Calculated properties

crystal; case; method; remark; binding energy offset of the hafnium 4f7/2 photoemission peak from the substrate's own peak [eV]
F/a-HfO2 at 6.7 F atoms nm⁻²; "surface Hf atom (bonded to 7 O, and to O of the adsorbate; 4.6 Å below the adsorbate-free surface's top heavy atom) beside reacted HCOOH (split into CHO2 (on Hf) and H (on O)), areal coverage of 0.84 per square nanometer"; PBEsol ΔSCF on r2SCAN+rVV10 geometries; "its lab check passed, but had no case like this; one small patch, and a learned potential made the glass; the surface is metastable, as it has a lower form; other products may be lower; less sure for a transition metal in a compound"; -0.17